DFT results

compound & symmetry & system & functional & remark & formation energy [eV atom⁻¹] \\
\hline
Ge1 N2 Zn1 & R3m & - & GGA-PBE & - & 0.00 \\
Ba1 O12 Pb1 Sn4 Sr2 & P4/mmm & - & GGA-PBE & doubtful: it includes the strain energy of another functional's geometry & -1.81 \\
B1 N1 & P6̄m2 & 2D sheet, 1 layer & LDA & - & -1.52 \\
Mo1 Te8 W3 & Pm & - & PBE+D3(BJ) & - & -0.14 \\